{"compound": "Au2 Ca5", "space_group": "C2/c, no. 15", "system": "relaxed using the r2SCAN functional, b the shortest axis and a the longest", "method": "DFT-PBEsol", "vF (Fermi-surface average) [×10⁵ m/s]": 3.69}
{"compound": "Al1 Au2 Zr3", "space_group": "Fd-3m, no. 227", "system": "crystal structure from r2SCAN", "method": "DFT-HSE06", "vF (Fermi-surface average) [×10⁵ m/s]": 2.47}
{"compound": "Al2 Ge2 Sr3", "space_group": "Immm, no. 71", "system": "r2SCAN-relaxed structure, a < b < c", "method": "DFT-r2SCAN", "vF (Fermi-surface average) [×10⁵ m/s]": 4.90}
{"compound": "Lu3Ru", "space_group": "Pnma", "system": "r2SCAN structure, axes c < a < b", "method": "LAK", "vF (Fermi-surface average) [×10⁵ m/s]": 2.83}
{"compound": "Cu2 Ge2 Sr1", "space_group": "I4/mmm, no. 139", "system": "crystal structure from r2SCAN", "method": "DFT-PBEsol", "vF (Fermi-surface average) [×10⁵ m/s]": 8.76}
{"compound": "Cu2 S2 Tl1", "space_group": "I4/mmm, no. 139", "system": "crystal structure from r2SCAN", "method": "DFT-PBEsol", "vF (Fermi-surface average) [×10⁵ m/s]": 3.63}
{"compound": "Ca1 Ge1 H1 Ni1", "space_group": "P4/nmm, no. 129", "system": "crystal structure from r2SCAN", "method": "DFT-HSE06", "vF (Fermi-surface average) [×10⁵ m/s]": 7.52}
{"compound": "ScNiSn", "space_group": "Pnma", "system": "r2SCAN structure, axes b < a < c", "method": "r²SCAN with spin–orbit coupling", "vF (Fermi-surface average) [×10⁵ m/s]": 4.66}
{"compound": "hafnium tin carbide MAX phase", "system": "crystal structure from r2SCAN", "method": "LAK", "vF (Fermi-surface average) [×10⁵ m/s]": 8.27}
{"compound": "Hf1 Mo1 P1", "space_group": "P-62m, no. 189", "system": "crystal structure from r2SCAN", "method": "LAK", "vF (Fermi-surface average) [×10⁵ m/s]": 3.90}
{"compound": "Pd5InAs", "space_group": "P4/mmm", "system": "r2SCAN structure", "method": "DFT-r2SCAN", "vF (Fermi-surface average) [×10⁵ m/s]": 7.10}
{"compound": "LiIr3", "space_group": "Imm2", "system": "r2SCAN structure, axes a < c < b", "method": "DFT-PBEsol", "vF (Fermi-surface average) [×10⁵ m/s]": 5.61}
{"compound": "Ca1 Zn5", "space_group": "P6/mmm, no. 191", "system": "crystal structure from r2SCAN", "method": "LAK", "vF (Fermi-surface average) [×10⁵ m/s]": 9.78}
{"compound": "Ga1 Pt3", "space_group": "P4/mbm, no. 127", "system": "crystal structure from r2SCAN", "method": "LAK", "vF (Fermi-surface average) [×10⁵ m/s]": 4.05}
{"compound": "L12 TiIr3", "system": "crystal structure from r2SCAN", "method": "DFT-HSE06", "vF (Fermi-surface average) [×10⁵ m/s]": 7.38}
{"compound": "As2 Hf1 Ni4", "space_group": "P42/mnm, no. 136", "system": "crystal structure from r2SCAN", "method": "DFT-PBEsol", "vF (Fermi-surface average) [×10⁵ m/s]": 2.71}